Calculated properties

crystal & symmetry & method & result \\
\hline
GaNi4Y & #187 & r²SCAN & n(Ga 4p) per atom summed over filled states 2.6; centre of gravity of the occupied Ga 4p states with respect to the Fermi energy -3.56 eV \\
CrS8Sb3 & #166 & r²SCAN+rVV10 & formation energy -0.38 eV per atom \\